{"compound": "V2TaMoS8", "space_group": "P-6m2", "system": "Cl substituting for S (site 4 of 4), 1 in 24", "method": "r2SCAN+D3(BJ)", "substitution energy [eV]": -0.61}
{"compound": "calcium metagermanate wollastonite", "system": "Sn_Ge (site 2 of 3), site fraction 1/6", "method": "MACE-MPA-0 (machine-learned potential)", "substitution energy [eV]": 1.42}
{"compound": "PdNiGe", "space_group": "P31m", "system": "Sn substituting for Ge (next to 6 Ni and 3 Pd), 1 in 9", "method": "DFT (r2SCAN)", "substitution energy [eV]": 0.93}
{"compound": "Ag1 Cr4 Mn1 Se8", "space_group": "I-4m2, no. 119", "system": "Sb_Se (next to 3 Cr and 1 Mn), site fraction 1/16", "method": "PET-OMat-S (machine-learned potential)", "substitution energy [eV]": 1.66}
{"compound": "Al5 As1 Ga1 P5", "space_group": "Pm, no. 6", "system": "Te_P (site 1 of 5), site fraction 1/10", "method": "SOGGA11", "substitution energy [eV]": 1.20}
{"compound": "D022 tantalum trialuminide", "space_group": "I4/mmm, no. 139", "system": "Zn_Ta, site fraction 1/9", "method": "PET-OMat-S (machine-learned potential)", "substitution energy [eV]": 2.06}
{"compound": "Al2 Sc9 Zr1", "space_group": "P4/mmm, no. 123", "system": "Ge_Al, site fraction 1/4", "method": "r2SCAN+SOC", "remark": "doubtful: it includes the strain energy of another functional's geometry", "substitution energy [eV]": -0.57}
{"compound": "GaAl3P4", "space_group": "Pmm2", "system": "Hg substituting for Al (site 1 of 2), 1 in 12", "method": "DFT (r2SCAN)", "remark": "doubtful", "substitution energy [eV]": 2.80}
{"compound": "pyrite-type ruthenium disulfide", "space_group": "Pa-3, no. 205", "system": "As_S, site fraction 1/16", "method": "DFT (r2SCAN)", "substitution energy [eV]": 1.33}
{"compound": "Cd3 In1 O6 Sc1", "space_group": "R3m, no. 160", "system": "Pb_In, site fraction 1/4", "method": "DFT (PBEsol)", "substitution energy [eV]": 1.55}
{"compound": "Fe2Si", "space_group": "P-3m1", "system": "Cr substituting for Fe (next to 3 Fe and 5 Si), 1 in 24", "method": "DFT (PBEsol)", "remark": "doubtful", "substitution energy [eV]": 0.60}
{"compound": "stannite silver zinc tin sulfide", "system": "I_S, site fraction 1/16", "method": "DFT (PBEsol)", "substitution energy [eV]": 0.61}
{"compound": "A15 Ti3Ir", "space_group": "Pm-3n", "system": "Co substituting for Ti, 1 in 24", "method": "hybrid DFT (HSE06)", "substitution energy [eV]": 0.37}
{"compound": "Hf4GeSi", "space_group": "P4/mcc", "system": "Zr substituting for Hf, 1 in 16", "method": "PET-OMat-S (machine-learned potential)", "substitution energy [eV]": -0.09}
{"compound": "Ag1 La1 Sb1", "space_group": "P63/mmc, no. 194", "system": "Ge_Sb, site fraction 1/12", "method": "DFT (r2SCAN)", "remark": "doubtful", "substitution energy [eV]": 0.91}
{"compound": "ZrTe", "space_group": "P-6m2", "system": "W substituting for Zr, 1 in 18", "method": "PET-OMAD-S (machine-learned potential)", "substitution energy [eV]": 4.15}
{"compound": "In1 Pd1 Rh1 Y1", "space_group": "F-43m, no. 216", "system": "Au_Rh, site fraction 1/8", "method": "DFT (r2SCAN)", "substitution energy [eV]": 0.03}
{"compound": "Cu4 Sn1 Zn8", "space_group": "C2/m, no. 12", "system": "Al_Zn (14-fold site), site fraction 1/16", "method": "DFT (PBEsol)", "substitution energy [eV]": -0.12}
{"compound": "P3 Pd4 Sb1 Sr2", "space_group": "P-4m2, no. 115", "system": "Pb_Sb, site fraction 1/4", "method": "WC", "remark": "doubtful: it includes the strain energy of another functional's geometry", "substitution energy [eV]": 0.69}
{"compound": "YAu8Al2", "space_group": "C2/m", "system": "La substituting for Y, 1 in 4", "method": "DFT (r2SCAN)", "substitution energy [eV]": 0.09}
{"compound": "Hg2SeTe", "space_group": "R3m", "system": "Ag substituting for Hg (next to 4 Te), 1 in 16", "method": "DFT (PBEsol)", "substitution energy [eV]": 0.36}
{"compound": "Hf1 S1 Te1", "space_group": "P-3m1, no. 164", "system": "Bi_Te, site fraction 1/8", "method": "DFT (r2SCAN)", "remark": "doubtful: it includes the strain energy of another functional's geometry", "substitution energy [eV]": 1.70}
{"compound": "At1 Ba2 F1 O1", "space_group": "C2/m, no. 12", "system": "La_Ba (5-fold site), site fraction 1/12", "method": "DFT (r2SCAN)", "substitution energy [eV]": 0.05}
{"compound": "C6 Ti5 Zr1", "space_group": "C2/m, no. 12", "system": "P_C (site 1 of 2), site fraction 1/18", "method": "DFT (PBEsol)", "substitution energy [eV]": 0.59}